| Compound | Case | Theory | Remark | E(+1/0) − EV, with EV of amorphous InGa3Zn2O8 [eV] |
|---|---|---|---|---|
| an O vacancy with 2 N in place of 2 O beside it near the interface of amorphous Al2O3 on amorphous InGa3Zn2O8 | 0.3 Å into the amorphous InGa3Zn2O8 from interface 1 | DFT-r2SCAN | one site in one model; a metastable level in HSE06; the same calculation in HSE06 missed its lab check | 1.12 |